Calculated properties

the gas-phase reaction MoO2Br2 + Si(OCH3)(OSiH3)3 → MoO2(CH3O)Br + SiBr(OSiH3)3, second reactant: a molecular model of a methoxy group; surface modeled: silica
functional: PW6B95-D3(BJ)//ωB97X-D3(BJ)
remark: not checked against measurements; part of the path wasn't followed, so the barrier may be higher
singlet TS enthalpy at 298 K with respect to the isolated reactants: 62.3 kJ mol⁻¹

hexagonal Zr₅GeSb₃ [P6₃/mcm], geometry optimized at the r²SCAN level
functional: r²SCAN + Boltzmann transport with a constant relaxation time
remark: this method missed its lab check on Hall coefficients for a constant mean free path
ordinary R_H at 295 K (H ∥ a, low-field limit, negative if electron-like): -23.4 ×10⁻¹⁰ m³/C
low-field ordinary Hall coefficient R_H at 295 K for B ∥ c: -9.47 ×10⁻¹⁰ m³/C
orientationally averaged weak-field ordinary Hall coefficient at 295 K: -18.8 ×10⁻¹⁰ m³/C

SiHI₂ on Si-terminated NbSi₂(101̄2)
functional: optB88-vdW//rev-vdW-DF2
remark: the same calculation in rev-vdW-DF2 missed its lab check; some starts fell apart, so it may be short-lived
energy of formation from HI(g), SiH₄(g) and H₂(g): -2.62 eV

initially bare RuAl(110), after adsorbing 8.0 N per nm², 1.00 nm² cell
functional: r²SCAN+rVV10
remark: r2SCAN+rVV10's magnetism here may be an artefact; this coverage is unstable against its neighbours, or a lower structure was missed; this method missed its lab check on level shifts
work function: 5.59 eV
work function change relative to the unmodified surface: 0.76 eV

Gd/F co-substituted tetragonal ZrO₂ of space group P42/nmc, with Gd on 6.25% of cation sites and F on 3.12% of anion sites, zero stress, one Zr₃₀Gd₂O₆₂F₂ special quasirandom structure (SQS)
functional: HSE06 on r²SCAN+rVV10 geometries
remark: not checked against measurements; 4f levels left out
offset of the highest occupied level from that of the polar Pca2_1 phase, aligned at the anions: -0.18 eV
lowest unoccupied level relative to that of the polar Pca21 phase, aligned at the anions: 0.01 eV

amorphous MoO₃ surface bearing 4.1 OH groups per square nanometer, a model of the native oxide on Mo metal, reaction MoCl5 → MoCl4* + Cl*, 1.46 nm² supercell, gas pressure 10 Pa
functional: transition-state theory on rev-vdW-DF2//r²SCAN+rVV10
remark: this method missed its lab check on sticking probabilities; an upper limit; from a constrained structure, not a true saddle; its electronic state is in doubt; one patch of a glass that a learned potential made; the product can fall back, so it assumes a further step that takes 1 s; with estimated vibrations
log₁₀ of the net reaction rate per surface site (s⁻¹) at 150 °C, side reactions ignored: -3.1
log₁₀ of the net reaction rate per surface site (s⁻¹) at 250 °C, side reactions ignored: -5.1
log₁₀ of the net reaction rate per surface site (s⁻¹) at 350 °C, side reactions ignored: -6.5
log₁₀ of the net reaction rate per surface site (s⁻¹) at 450 °C, side reactions ignored: -7.5

Si(100)-(2×1):NH₂,H with one NH₂ and one H per dimer and the NH₂ groups aligned along one side of the row, reaction N-H* + SiH2Cl2 → N-SiH2Cl* + HCl (first ligand exchange), surface supercell of 1.18 nm²
functional: ωB97M-V//r²SCAN+rVV10
remark: not checked against measurements
precursor-state adsorption energy before reaction (negative = bound): -0.37 eV
energy change on going from the separated reactants to the separated products: 0.04 eV
reaction energy from separated reactants to separated products, best site found: -0.02 eV
energy change from separated reactants to products still adsorbed on the surface: -0.18 eV
E_des (product): 0.22 eV

vacancy-compensated La-doped Pca2₁ HfO₂, La on 12.5% of cation sites and vacancies on 3.12% of O sites, fully relaxed, one Hf₂₈La₄O₆₂ SQS, lowest unconstrained polarization switching pathway found for 32 f.u.
functional: r²SCAN+rVV10
remark: not checked against measurements
ΔE_sw (switching barrier): 88.8 meV per formula unit

wet-etch step in which aqueous H₃O⁺ hydrolyzes the Si-C bond of a Si(OH)₃-C(SiH₃)₃ cluster representing SiC or SiCO, associative attack at 1 molar etchant, with 3 more water molecules included explicitly
functional: ωB97M-V/SMD//B3LYP-D4
remark: this method missed its lab check; probably too high, as the hydronium must stay beside the bond
Gibbs energy change ΔG for forming the prereaction complex from the separated reactants at 25 °C: 30.7 kJ mol⁻¹
ΔG_TS1 relative to the sum of the isolated reactants (Si–O bond making, T = 25 °C): 92.4 kJ mol⁻¹
ΔG‡ of TS2 for Si–C cleavage with 3 H transfers at 25 °C, measured from the separated reactants: 176.6 kJ mol⁻¹
Gibbs free energy change from the separated reactants to the product complex at 25 °C: -34.1 kJ mol⁻¹

m-ZrO₂, C_O, charge -1, spin 1/2, on the O site with 4 Zr at a mean 2.21 Å, about C1 symmetry, nucleus: Zr with 6 O at 2.05 to 2.31 Å and 1 C at 2.28 Å, 2.28 Å from the atom with the most spin
functional: HSE06
remark: this charge is never the stable one
C_Q(⁹¹Zr): -21.8 MHz
EFG asymmetry (V_xx − V_yy)/V_zz: 0.29
atomic spin population (Voronoi partitioning): 0.093 electrons
s contribution to the site's PAW-sphere spin magnetisation: 0.018 electrons
p-orbital spin population in the atom's PAW sphere: 0.010 electrons
d-orbital spin population in the atom's PAW sphere: 0.056 electrons

α-quartz SiO₂ [P3₂21], F_O–F_O center, charge +1, spin 1/2, about C1 symmetry, nucleus: F with 2 Si at 1.68 to 1.86 Å, part of the defect, 4.56 Å from the atom with the most spin
functional: HSE06
remark: this charge is never the stable one; in a test radical the isotropic part was over 25% off the all-electron value
isotropic ¹⁹F hyperfine coupling constant: 14.0 MHz
¹⁹F axial hyperfine parameter (A∥ − a_iso)/2: 2.25 MHz

clean NiAl(110) surface, Cl atom (bonded to Mo, and to Al of the surface; one of 2 alike) of intact adsorbed MoO2Cl2, at a coverage of 1.08/nm²
functional: RPBE ΔSCF on r²SCAN+rVV10 geometries
remark: its lab check passed, but had no case like this
Cl 2p3/2 core-level binding energy relative to E_F (calibrated against one experimental peak): 198.53 eV

4H-SiC, O_C–B_Si center, 4H host, C-sublattice h site and Si-sublattice k site, 0 charge state, spin-1/2, near-Cs symmetry
functional: HSE06
total spin-up minus spin-down population of the B atoms: 0.27 electrons
total spin-up minus spin-down population of the C atoms: 0.20 electrons
total spin-up minus spin-down population of the O atoms: 0.03 electrons
total spin-up minus spin-down population of the Si atoms: 0.50 electrons

gas-phase dissociation MoCp(CO)3⁺ → Mo(CO)3⁺ + Cp
functional: ωB97M-V//ωB97X-D3(BJ)
remark: not checked against measurements
energy of dissociation at 0 K: 4.62 eV

O vacancy next to 2 substitutional N on 2 neighboring O sites, near the interface of amorphous HfO₂ on amorphous In₂O₃, 2.0 Å from interface 1 on the amorphous HfO₂ side
functional: HSE06
remark: one site in one model
net spin magnetic moment in charge state +3: 1 Bohr magnetons
Hirshfeld spin population of the most spin-polarized atom, N, charge state +3: 0.61 Bohr magnetons

unsupported (100) nanosheet comprising 16 cationic layers of t-HfO₂ (P42/nmc), indices defined for lattice constants 3.6, 3.6, 5.2 Å, nothing adsorbed
functional: r²SCAN+rVV10
remark: not checked against measurements
separation of cation layers 7 and 8 (layer 1 outermost, mean of the two faces): 1.682 Å
separation of cation layers 8 and 9 (layer 1 outermost, mean of the two faces): 1.878 Å